Computed values

In experiments on undoped ZnSe0.5Te0.5 (alloy, F-43m), the band gap is 2.3 eV. DFT (LDA) gives the point defect P_Se (site 2 of 3) in ordered ZnSe0.5Te0.5 (No. 156) (1/9 substitution) a calculated largest E_g near the Fermi energy of 0.620 eV and a calculated energy gap between occupied and unoccupied states of 0.000 eV.